Task: estimate the r²SCAN result for Y₄Te₇ [P4̄2m].
Answer: heat of formation -1.48 eV/atom

Task: estimate the r²SCAN result for Zn₄BeS₅ [I4̄m2].
Answer: heat of formation -1.01 eV/atom

Task: estimate the r2SCAN+rVV10 result for Ba₄VN₄ [P1̄].
Answer: heat of formation -1.10 eV/atom

Q: What does HSE give for CaB2C2 [I4/mcm]?
A: The heat of formation is -0.35 eV/atom.

Q: What does r²SCAN give for CaCu₂ [Fd3̄m]?
A: The heat of formation is -0.06 eV/atom.

Task: estimate the r2SCAN+rVV10 result for Ti₃W₂ [P4₂/mnm].
Answer: heat of formation 0.11 eV/atom

Task: estimate the r²SCAN result for ilmenite-type lithium metaarsenate.
Answer: heat of formation -1.72 eV/atom

Task: estimate the r²SCAN result for ThSc₄ [Cmmm].
Answer: heat of formation 0.05 eV/atom

Q: What does r2SCAN+rVV10 give for In₄PbBi₃ [I4/mcm]?
A: The heat of formation is 0.02 eV/atom.

Task: estimate the r2SCAN+rVV10 result for La₃PbN [Pm3̄m].
Answer: heat of formation -1.13 eV/atom

Q: What does r2SCAN+U give for CuMg₇O₈ [P4/mmm]?
A: The heat of formation is -2.74 eV/atom.

Q: What does r²SCAN give for Ca₆Al₇O₁₆F [I4̄2d]?
A: The heat of formation is -3.37 eV/atom.

Q: What does r²SCAN give for YNiGa₄ [Cmcm]?
A: The heat of formation is -0.56 eV/atom.

Q: What does HSE give for Ag2CdGeS4 [Pmn21]?
A: The heat of formation is -0.45 eV/atom.

Task: estimate the r2SCAN+rVV10 result for Cd3In2S6 [Cm].
Answer: heat of formation -0.74 eV/atom

Q: What does r²SCAN give for Hf₄FeN₂ [Cmcm]?
A: The heat of formation is -1.18 eV/atom.

Task: estimate the r2SCAN+rVV10 result for NaSi (sodium silicide) [C2/c].
Answer: heat of formation -0.06 eV/atom

Q: What does r²SCAN give for MnPd7 [Fm-3m]?
A: The heat of formation is -0.20 eV/atom.

Q: What does HSE give for Mg4Se3S [R3m]?
A: The heat of formation is -1.44 eV/atom.

Q: What does HSE give for Zn₂GeS₄ [I4̄2m]?
A: The heat of formation is -0.71 eV/atom.

Task: estimate the r²SCAN result for Hf₂CS MAX phase.
Answer: heat of formation -1.50 eV/atom

Task: estimate the r2SCAN+U result for BaMn₂Fe₄O₁₁ [P6₃/mmc].
Answer: heat of formation -1.92 eV/atom

Task: estimate the optB86b-vdW result for SnBi4Po7 [P-3m1].
Answer: heat of formation -0.14 eV/atom

Q: What does r²SCAN give for WRh₅ [Cmcm]?
A: The heat of formation is -0.18 eV/atom.